orthorhombic WMoF₆ (Pmna) | r²SCAN+U | average volume per atom: 16 Å³/atom